DFT results

Within transition-state theory on r²SCAN+rVV10, the etch step (*Ge)GeH(OH)2 → *GeH + Ge(OH)2(g) (Ge(OH)2 leaving) on (111) surface of germanium with every outermost atom terminated by a single hydrogen atom (1.25 nm² slab model) (remark: this method missed its lab check on barriers) is found to have a log10 of the rate constant of crossing the barrier in s⁻¹ (25 °C) of -17.3, a log10 of the rate constant of crossing the barrier in s⁻¹ (250 °C) of -4.0 and a log10 of the rate constant of crossing the barrier in s⁻¹ (600 °C) of 3.0.